{"formula": "ferroelectric orthorhombic HfO2", "case": "Sc_{Hf}–H_{i} complex, charge -1, spin 1/2, about C1 symmetry, nucleus: O with 4 Hf at 2.11 to 2.27 Å, 2.7 Å from the atom with the most spin", "xc": "PBEsol on HSE06 geometries", "remark": "this charge is never the stable one; the electron may be partly the host's own", "¹⁷O isotropic hyperfine coupling constant [MHz]": -15.7, "anisotropic part b of the ¹⁷O hyperfine interaction (A∥ = a_iso + 2b) [MHz]": -7.52, "integrated spin magnetization in the atom's Voronoi volume [electrons]": 0.070}
{"formula": "corundum (Al2O3)", "case": "Y_{Al}–H_{i} complex, charge 0, spin 1/2, about C1 symmetry, nucleus: O with 4 Al at 1.87 to 2.01 Å and 1 H at 2.01 Å, 2.01 Å from the atom with the most spin", "xc": "r2SCAN on HSE06 geometries", "remark": "this charge is never the stable one; in a test radical the isotropic part was over 25% off the all-electron value", "¹⁷O isotropic hyperfine coupling constant [MHz]": -46.0, "anisotropic part b of the ¹⁷O hyperfine interaction (A∥ = a_iso + 2b) [MHz]": -10.3}